RPBE predicts that diffusion of the Co_Nb-V_Nb complex in bcc niobium (path: the lowest for long-range travel) (remark: an unconfirmed saddle; the same calculation in PBEsol missed its lab check) has a pressure derivative of the migration barrier, dE_m/dP of 3.2 Å3, a rate of change of the diffusion barrier with equibiaxial tensile strain in the (110) plane, lowest value over orientations of -38 meV/%, a strain derivative of the migration barrier for biaxial strain in the (110) plane (tensile positive), maximum over orientations of 4 meV/% and a strain derivative of the migration barrier for uniaxial stress along [100] (tensile strain positive) of -10 meV/%.